{"formula": "La2FeCuN", "sg": "P4/mmm", "xc": "DFT (r2SCAN)", "R at λ = 450 nm [%]": 47, "R at λ = 550 nm [%]": 47, "R at λ = 633 nm [%]": 46, "R at λ = 650 nm [%]": 47}
{"formula": "Sr5Zn5Ga2", "sg": "C2/m", "xc": "DFT (r2SCAN)", "R at λ = 450 nm [%]": 47, "R at λ = 550 nm [%]": 53, "R at λ = 633 nm [%]": 64, "R at λ = 650 nm [%]": 65}
{"formula": "CaPdPt", "sg": "Imma", "xc": "DFT (r2SCAN)", "R at λ = 450 nm [%]": 50, "R at λ = 550 nm [%]": 55, "R at λ = 633 nm [%]": 65, "R at λ = 650 nm [%]": 66}
{"formula": "La₆N₅S", "sg": "C2/m", "xc": "DFT (r2SCAN)", "R at λ = 450 nm [%]": 22, "R at λ = 550 nm [%]": 22, "R at λ = 633 nm [%]": 22, "R at λ = 650 nm [%]": 21}
{"formula": "La2Ni3CuAs4", "sg": "P-4m2", "xc": "DFT (r2SCAN)", "R at λ = 450 nm [%]": 45, "R at λ = 550 nm [%]": 47, "R at λ = 633 nm [%]": 44, "R at λ = 650 nm [%]": 44}
{"formula": "Ti-Mn-Co compound Ti₃MnCo₄", "sg": "R3̄m", "xc": "DFT (r2SCAN)", "R at λ = 450 nm [%]": 56, "R at λ = 550 nm [%]": 54, "R at λ = 633 nm [%]": 51, "R at λ = 650 nm [%]": 50}
{"formula": "La₄C₂Cl₅", "sg": "Immm", "xc": "r2SCAN+rVV10", "R at λ = 450 nm [%]": 30, "R at λ = 550 nm [%]": 29, "R at λ = 633 nm [%]": 24, "R at λ = 650 nm [%]": 24}
{"formula": "Zr₄Pd₂N (zirconium palladium nitride)", "sg": "Fd3̄m", "xc": "DFT (r2SCAN)", "R at λ = 450 nm [%]": 42, "R at λ = 550 nm [%]": 43, "R at λ = 633 nm [%]": 52, "R at λ = 650 nm [%]": 53}
{"formula": "Ti-Pd-In compound Ti₂PdIn", "sg": "P4/mmm", "xc": "DFT (r2SCAN)", "R at λ = 450 nm [%]": 48, "R at λ = 550 nm [%]": 49, "R at λ = 633 nm [%]": 50, "R at λ = 650 nm [%]": 51}
{"formula": "Y-W-Ir compound Y₂WIr₃", "sg": "P6₃/mmc", "xc": "DFT (r2SCAN)", "R at λ = 450 nm [%]": 51, "R at λ = 550 nm [%]": 53, "R at λ = 633 nm [%]": 54, "R at λ = 650 nm [%]": 54}
{"formula": "Hf-Mo-Al compound Hf₃MoAl₈", "sg": "R3m", "xc": "DFT (r2SCAN)", "R at λ = 450 nm [%]": 54, "R at λ = 550 nm [%]": 54, "R at λ = 633 nm [%]": 56, "R at λ = 650 nm [%]": 55}
{"formula": "Mg-Nb-Ni-Ir compound MgNbNiIr", "sg": "F4̄3m", "xc": "DFT (r2SCAN)", "R at λ = 450 nm [%]": 52, "R at λ = 550 nm [%]": 49, "R at λ = 633 nm [%]": 54, "R at λ = 650 nm [%]": 54}
{"formula": "PuZrAs₂ (plutonium zirconium arsenide)", "sg": "R3̄m", "xc": "DFT (r2SCAN)", "R at λ = 450 nm [%]": 40, "R at λ = 550 nm [%]": 40, "R at λ = 633 nm [%]": 42, "R at λ = 650 nm [%]": 44}
{"formula": "Ba-Y-Zn compound BaY₄Zn₅", "sg": "P4/mmm", "xc": "DFT (r2SCAN)", "R at λ = 450 nm [%]": 50, "R at λ = 550 nm [%]": 50, "R at λ = 633 nm [%]": 52, "R at λ = 650 nm [%]": 51}
{"formula": "Y2Rh2Ag", "sg": "P4/mbm", "xc": "DFT (r2SCAN)", "R at λ = 450 nm [%]": 58, "R at λ = 550 nm [%]": 59, "R at λ = 633 nm [%]": 58, "R at λ = 650 nm [%]": 58}
{"formula": "Cu₂MnSb (copper manganese antimonide)", "sg": "P4/mmm", "xc": "DFT (r2SCAN)", "R at λ = 450 nm [%]": 51, "R at λ = 550 nm [%]": 62, "R at λ = 633 nm [%]": 55, "R at λ = 650 nm [%]": 55}
{"formula": "Ti-Ta-Mo compound TiTaMo₄", "sg": "Cmmm", "xc": "DFT (r2SCAN)", "R at λ = 450 nm [%]": 60, "R at λ = 550 nm [%]": 57, "R at λ = 633 nm [%]": 58, "R at λ = 650 nm [%]": 59}
{"formula": "Sc-Mg-Au compound ScMg₂Au", "sg": "Cmcm", "xc": "DFT (r2SCAN)", "R at λ = 450 nm [%]": 52, "R at λ = 550 nm [%]": 66, "R at λ = 633 nm [%]": 67, "R at λ = 650 nm [%]": 68}
{"formula": "NaCl₃ (sodium trichloride)", "sg": "Pm3̄n", "xc": "DFT (r2SCAN)", "R at λ = 450 nm [%]": 66, "R at λ = 550 nm [%]": 79, "R at λ = 633 nm [%]": 82, "R at λ = 650 nm [%]": 82}
{"formula": "NiTi₆N₄ (nickel titanium nitride)", "sg": "Cmcm", "xc": "DFT (r2SCAN)", "R at λ = 450 nm [%]": 47, "R at λ = 550 nm [%]": 48, "R at λ = 633 nm [%]": 55, "R at λ = 650 nm [%]": 56}
{"formula": "Ir-Cu-In compound IrCuIn₄", "sg": "P4/mmm", "xc": "DFT (r2SCAN)", "R at λ = 450 nm [%]": 52, "R at λ = 550 nm [%]": 54, "R at λ = 633 nm [%]": 65, "R at λ = 650 nm [%]": 66}
{"formula": "Rh-Zn-Sn compound Rh₆Zn₅Sn", "sg": "Cmmm", "xc": "DFT (r2SCAN)", "R at λ = 450 nm [%]": 51, "R at λ = 550 nm [%]": 51, "R at λ = 633 nm [%]": 50, "R at λ = 650 nm [%]": 50}
{"formula": "LaAuInGa", "sg": "F-43m", "xc": "DFT (r2SCAN)", "R at λ = 450 nm [%]": 51, "R at λ = 550 nm [%]": 67, "R at λ = 633 nm [%]": 71, "R at λ = 650 nm [%]": 71}
{"formula": "Mg-Ag-Al compound MgAgAl", "sg": "Amm2", "xc": "DFT (r2SCAN)", "R at λ = 450 nm [%]": 75, "R at λ = 550 nm [%]": 74, "R at λ = 633 nm [%]": 76, "R at λ = 650 nm [%]": 76}
{"formula": "La₂PtGe₃ (lanthanum platinum germanide)", "sg": "Fmmm", "xc": "DFT (r2SCAN)", "R at λ = 450 nm [%]": 44, "R at λ = 550 nm [%]": 46, "R at λ = 633 nm [%]": 46, "R at λ = 650 nm [%]": 47}
{"formula": "Sc6CO2N3", "sg": "C2/m", "xc": "DFT (r2SCAN)", "R at λ = 450 nm [%]": 25, "R at λ = 550 nm [%]": 23, "R at λ = 633 nm [%]": 18, "R at λ = 650 nm [%]": 17}
{"formula": "Ru-Rh compound Ru₂Rh", "sg": "C2/m", "xc": "DFT (r2SCAN)", "R at λ = 450 nm [%]": 73, "R at λ = 550 nm [%]": 73, "R at λ = 633 nm [%]": 71, "R at λ = 650 nm [%]": 71}
{"formula": "Ta-Ru-Pt compound Ta₂RuPt", "sg": "I4/mmm", "xc": "DFT (r2SCAN)", "R at λ = 450 nm [%]": 59, "R at λ = 550 nm [%]": 55, "R at λ = 633 nm [%]": 51, "R at λ = 650 nm [%]": 50}
{"formula": "Bi₂Y₄AsSe", "sg": "P2/m", "xc": "r2SCAN+rVV10", "R at λ = 450 nm [%]": 38, "R at λ = 550 nm [%]": 34, "R at λ = 633 nm [%]": 34, "R at λ = 650 nm [%]": 35}
{"formula": "Sc-Au-Zn compound Sc₆Au₅Zn", "sg": "Cmmm", "xc": "DFT (r2SCAN)", "R at λ = 450 nm [%]": 32, "R at λ = 550 nm [%]": 35, "R at λ = 633 nm [%]": 47, "R at λ = 650 nm [%]": 49}
{"formula": "Sc-Ir-In-Al compound Sc₃IrIn₂Al₃", "sg": "P6̄2m", "xc": "DFT (r2SCAN)", "R at λ = 450 nm [%]": 43, "R at λ = 550 nm [%]": 51, "R at λ = 633 nm [%]": 52, "R at λ = 650 nm [%]": 52}
{"formula": "Pd-Cu-Au compound Pd₃CuAu", "sg": "C2/c", "xc": "DFT (r2SCAN)", "R at λ = 450 nm [%]": 56, "R at λ = 550 nm [%]": 63, "R at λ = 633 nm [%]": 66, "R at λ = 650 nm [%]": 67}